Calculated properties

| Formula | Symmetry | Theory | Shear modulus [GPa] | Young modulus [GPa] |
|---|---|---|---|---|
| D03 LaMg3 | - | DFT-r2SCAN | 29 | 70 |
| half-Heusler LiZnP | - | DFT-r2SCAN | 57 | 135 |
| Ba1 O6 Pb1 Ti2 | Amm2, no. 38 | DFT-r2SCAN | 59 | 145 |
| Ga1 Li1 Zn3 | Cmcm, no. 63 | r2SCAN+rVV10 | 44 | 108 |
| K3BiO4 | P-1 | DFT-r2SCAN | 18 | 47 |
| Se3 Sn2 | P-3m1, no. 164 | r2SCAN+rVV10 | 17 | 45 |
| Gd12Ta3SbO28 | C2/m | DFT-r2SCAN | 83 | 208 |
| As3 La1 Th2 | C2/m, no. 12 | r2SCAN+rVV10 | 52 | 132 |
| F5 Sr2 | Ibam, no. 72 | r2SCAN+rVV10 | 41 | 104 |
| La4 Mg1 Mo2 O12 | P-1, no. 2 | r2SCAN+U | 73 | 186 |
| vanthoffite-type Na6Fe(SO4)4 | - | r2SCAN+rVV10 | 24 | 62 |
| Na24Er7GaBr48 | P-1 | r2SCAN+rVV10 | 11 | 27 |
| CuPt-ordered GaAlAs2 | R3m, no. 160 | DFT-PBEsol | 41 | 103 |
| Ge1 Pt2 | I4/mmm, no. 139 | DFT-r2SCAN | 56 | 154 |
| Ca1 Cu4 Ga2 | P4_2/mnm, no. 136 | DFT-r2SCAN | 36 | 95 |
| Sc2Ni2In | P4/mbm | DFT-PBEsol | 48 | 125 |